When a neutral nitrogen interstitial defect (Nᵢ) in CoAl₅ [P3m1, #156] (48-site supercell, μ_Co at the Co-rich limit) is calculated with GAM (remark: doubtful: it includes the strain energy of another functional's geometry), the defect formation enthalpy ΔH_f is 1.2 eV.
We ran PBEsol on a selenium-for-arsenic substitution (SeAs) in TaNb₅AsP₅ [P1, #1] (1/4 substitution) and found that its ΔE_sub is -0.3 eV.
When a (110) thin film of La₄Sc (t_film ≈ 8 Å, surface ∥ parent {100}_cubic, outermost La → Lu) is calculated with PBEsol, the average nearest-neighbor distance ⟨d_NN⟩ is 3.244 Å, the thickness t measured between outermost atomic centres is 4.485 Å and the substituent–host NN distance in the slab is 3.180 Å.
When a selenium-for-arsenic substitution (SeAs) (site 2 of 3) in ordered AlP₀.₂₅As₀.₇₅ [P3m1, #156] (1/12 substitution) is calculated with r2SCAN, the a is 3.983 Å, the c-axis lattice parameter is 13.01 Å, the average bond length at the dopant site (4 nearest neighbors) is 2.544 Å and the lattice volume change on a per-atom basis is 0.213 %.